Calculated properties

With MACE-MPA-0 (machine-learned potential), we obtain for ZnSc2N (Cmcm, orthorhombic) a VRH shear modulus G of 66.90 GPa, a VRH-averaged elastic modulus E of 163.8 GPa, a ν_VRH of 0.224, a speed of sound (longitudinal, polycrystalline) of 6.399 km/s, a transverse wave speed cT in a polycrystalline solid of 3.817 km/s and an elastic Debye temperature θD of 506.6 K.

Calculations on SnAuPd6 (P-6m2, hexagonal) with PET-MAD-S 1.6 (machine-learned potential) yield a bulk elastic modulus of 157 GPa.